- CdI2-type PtO2, isolated sheet, thickness of 3 layers: vdW-DF-C09 VBM depth below vacuum 7.19 eV